DFT results

Crystal; Symmetry; Functional; Result
ZnIn₂GeO₆; P3̄m1; r²SCAN+D3(BJ); E_form -1.41 eV/atom
BAl₄Sb₃As₂; R3m; HSE06; average volume per atom 24.9 A^3/atom